beta-silicon nitride (P6₃/m), substitutional Pt on the Si site, spin state with total moment 1 μB for defect charge +1 and 0 μB for defect charge 0
functional: hybrid DFT (HSE06)
remark: such values missed their lab check
emission linewidth at 0 K for electron capture by the +1 charge state: 0.49 eV

dissociation of adsorbed BH into adsorbed B and H on Mo(110) with 10.7 preadsorbed F atoms per nm², supercell area of 1.12 nm²
functional: r2SCAN+rVV10//rev-vdW-DF2
remark: not checked against measurements; the layer rearranges into a higher form than its reference, and a lower one may exist; the layer has a lower arrangement that the search missed
reaction energy at infinite separation of the adsorbed species: 0.19 eV

the gas-phase dissociation YCl3(PH3) → YCl2(PH3) + Cl
functional: PBE0-D3(BJ)//ωB97X-D3(BJ)
remark: not checked against measurements
0 K bond dissociation energy: 5.58 eV

reaction CH3CHC* → CH2CHC* + H* on Si-terminated ZrSi2(021) (axes c < a < b)
functional: RPBE//rev-vdW-DF2
remark: not checked against measurements
reaction energy at infinite separation of the adsorbed species: -0.13 eV

polar orthorhombic (Pca21) ZrO2 with In on 12.5% of the cation sites and Nb on 12.5% of the cation sites, stress-free, one quasi-random Zr24In4Nb4O64 cell, uniform polarization reversal through the tetragonal structure
functional: r2SCAN+rVV10
average displacement of the anions with respect to the cations: 0.564 angstrom
path-averaged Z* per anion: -1.98 e

freestanding (010)-oriented antipolar Pbca ZrO₂ thin film with a thickness of 5 cation layers, bare slab, Miller indices for a 10.1 × 5.3 × 5.1 Å cell
functional: r2SCAN+rVV10
remark: not checked against measurements
γ_surf (mean of both faces): 1.98 J/m²
energy above the bulk monoclinic (P21/c) polymorph: 652.9 meV per cation
E(parent bulk) − E(monoclinic P21/c bulk): 21.0 meV per cation
absolute difference in E_vac between the top and bottom surfaces: 0.00 eV

a parallel bilayer of BN in Ab Ab stacking, at +2% biaxial strain, sites lettered from the bottom, anions in capitals
functional: r2SCAN+rVV10
remark: not checked against measurements
energy relative to Ab Bc stacking: 30.37 meV per unit cell
d_int (distance between the layers' facing atomic planes): 3.601 angstrom

C (Fd-3m), interstitial W, in the lowest form on its migration path
functional: DFT (r2SCAN)
remark: a rival form or path lies close; this method missed its lab check
relaxation volume in charge state 0: 24.3 Å³